Computed values

crystal & symmetry & method & result \\
\hline
barium iridium oxide (BaIr2O6) & R3 & HSE06 hybrid DFT & calculated least direct gap 0.97 eV \\
CsSiHTeSe & Cm & r2SCAN+rVV10 & volume 30.4 Å³ per atom \\